crystal	space group	system	method	remark	result
HfCrN	P4/nmm	Fe substituting for Cr, 1 in 8	r²SCAN	doubtful	mean dopant–nearest-neighbour distance 2.111 Å
scandium thiophosphate (ScPS4)	-	titanium-on-scandium substitution (TiSc) in a sheet, 1 in 6	r²SCAN	-	E_vac − E_CBM 4.6 eV